Compound  Symmetry  System  Functional  dNN(C–Al) at q = -1 [Å]  C off-site displacement, q = -1 [Å]
cubic ordered AlSb0.125As0.875  No. 216  carbon substituting for antimony (C_Sb), chemically ordered alloy  DD-RSH-CAM  2.01  0.01